With DFT (PBEsol), we obtain for V5Se4 (space group I4/m) a volume of 15 Å³ per atom. Calculations on the (001) surface plane of BaTiO3 (barium titanium oxide) (space group C2/c, monoclinic) (5.9 Å thick layer) with HISS yield an electron affinity of 1.4 eV. Measurements on BaTiO3 (P4mm) find an electron affinity of 3.82 eV. Calculations on the (010) surface plane of Ba3Zn2P4 (barium zinc phosphide) (space group C2/m, monoclinic) (6.5 Å thick layer) with HSE06 hybrid DFT (remark: doubtful: the cells may differ in a second way, such as a distortion that only some of them made, so their differences needn't come from the stated change) yield an electron affinity of 2.8 eV. Calculations on the (110) surface plane of Mg-Pt-Sn compound Mg2PtSn (space group P4/mmm, tetragonal) (6.6 Å thick layer) with DFT (PBEsol) (remark: doubtful) yield a density of states within about 0.2 eV of the Fermi level of 0.478 states/eV per atom.